First-principles data

LuSF (R-3m); DFT-r2SCAN; rms displacement at 298 K (Lu, c): 0.087 Å; rms displacement at 298 K (Lu, perpendicular to c): 0.077 Å; rms displacement at 298 K (S, c): 0.076 Å; rms displacement at 298 K (S, perpendicular to c): 0.089 Å; rms displacement at 298 K (F, c): 0.133 Å; rms displacement at 298 K (F, perpendicular to c): 0.087 Å
Ba2CaB6O12 (R-3c); DFT-r2SCAN; rms displacement at 298 K (O, c): 0.162 Å; rms displacement at 298 K (O, perpendicular to c): 0.089 Å
ganomalite (Ca5Pb9MnSi9O33); r²SCAN+U; rms displacement at 298 K (Si, c): 0.076 Å; rms displacement at 298 K (Si, perpendicular to c): 0.088 Å; rms displacement at 298 K (O, c): 0.107 Å; rms displacement at 298 K (O, perpendicular to c): 0.133 Å
MgCd2S3 (Cmc21); DFT-r2SCAN; rms displacement at 298 K (Mg, a): 0.116 Å; rms displacement at 298 K (Mg, b): 0.116 Å; rms displacement at 298 K (Mg, c): 0.125 Å; rms displacement at 298 K (Cd, a): 0.126 Å; rms displacement at 298 K (Cd, b): 0.127 Å; rms displacement at 298 K (Cd, c): 0.135 Å
chalcopyrite ZnGeN2; DFT-r2SCAN; rms displacement at 298 K (Zn, c): 0.074 Å; rms displacement at 298 K (Zn, perpendicular to c): 0.068 Å; rms displacement at 298 K (Ge, c): 0.055 Å; rms displacement at 298 K (Ge, perpendicular to c): 0.055 Å; rms displacement at 298 K (N, c): 0.065 Å; rms displacement at 298 K (N, perpendicular to c): 0.063 Å
FeSn(BO3)2 (P-1); r²SCAN+U; rms displacement at 298 K (Fe, a): 0.071 Å; rms displacement at 298 K (Fe, b): 0.071 Å; rms displacement at 298 K (Fe, c): 0.072 Å; rms displacement at 298 K (Sn, a): 0.058 Å; rms displacement at 298 K (Sn, b): 0.057 Å; rms displacement at 298 K (Sn, c): 0.062 Å
BaMg3GeN4 (Cm); DFT-r2SCAN; rms displacement at 298 K (Ge, a): 0.059 Å; rms displacement at 298 K (Ge, b): 0.063 Å; rms displacement at 298 K (Ge, c): 0.059 Å; rms displacement at 298 K (N, a): 0.075 Å; rms displacement at 298 K (N, b): 0.071 Å; rms displacement at 298 K (N, c): 0.075 Å
yttrium magnesium vanadium sulfide Y3Mg2VS8 (R-3m); DFT-r2SCAN; rms displacement at 298 K (Y, c): 0.104 Å; rms displacement at 298 K (Y, perpendicular to c): 0.096 Å; rms displacement at 298 K (Mg, c): 0.097 Å; rms displacement at 298 K (Mg, perpendicular to c): 0.108 Å; rms displacement at 298 K (V, c): 0.086 Å; rms displacement at 298 K (V, perpendicular to c): 0.097 Å
Ti3Sn7O20 (Cmmm); DFT-r2SCAN; rms displacement at 298 K (Ti, a): 0.066 Å; rms displacement at 298 K (Ti, b): 0.069 Å; rms displacement at 298 K (Ti, c): 0.056 Å; rms displacement at 298 K (Sn, a): 0.059 Å; rms displacement at 298 K (Sn, b): 0.060 Å; rms displacement at 298 K (Sn, c): 0.049 Å
strontium yttrium iron oxide Sr2YFe3O8 (P4/mmm); r²SCAN+U; rms displacement at 298 K (Sr, c): 0.089 Å; rms displacement at 298 K (Sr, perpendicular to c): 0.084 Å; rms displacement at 298 K (Y, c): 0.073 Å; rms displacement at 298 K (Y, perpendicular to c): 0.064 Å; rms displacement at 298 K (Fe, c): 0.070 Å; rms displacement at 298 K (Fe, perpendicular to c): 0.061 Å
barium tin vanadium fluoride BaSn2VF8 (P-1); r²SCAN+U; rms displacement at 298 K (Ba, a): 0.152 Å; rms displacement at 298 K (Ba, b): 0.117 Å; rms displacement at 298 K (Ba, c): 0.103 Å; rms displacement at 298 K (Sn, a): 0.115 Å; rms displacement at 298 K (Sn, b): 0.111 Å; rms displacement at 298 K (Sn, c): 0.111 Å
Sr3In2As4 (Pnnm); r²SCAN+rVV10; rms displacement at 298 K (As, a): 0.110 Å; rms displacement at 298 K (As, b): 0.091 Å; rms displacement at 298 K (As, c): 0.089 Å